Computed values

SiO_ads → O_ads + Si_ads on the (111) surface of molybdenum; optB88-vdW//rev-vdW-DF2 (remark: not checked against measurements); Δ<sub>r</sub>E for separately adsorbed species -0.37 eV
bare Ru(0001), reaction RuO4 → RuO3* + O* at a full inhibitor layer of CF3COOH (bound by CF3COOH → C2O2F3* + ½ H2; 6.3 per nm²), less one molecule per cell,, 1.57 nm² cell; r2SCAN+rVV10 (remark: not checked against measurements; the inhibitors move aside, over an unknown barrier); reaction energy to the adsorbed products, relative to the separated reactants -4.93 eV